Formula & Space group & Theory & net magnetic moment μ [μB/atom] \\
\hline
K$_{2}$Th$_{2}$P$_{3}$F & P-6m2, hexagonal & DFT-r2SCAN & 0.00 \\
Zn$_{3}$Ga & Pm-3m, cubic & DFT-PBEsol & 0.00 \\